1. L10 CoNi, periodic 1/1 multilayer: PBEsol theoretical band gap 0.0 eV